Simulation summary

c-BN, defect pair of carbon on the boron site and the nitrogen vacancy, +1 charge state, C_3v configuration by HSE06 at r2SCAN's lattice => mean distance from C to 3 N neighbours (for the defect's C) 1.473 Å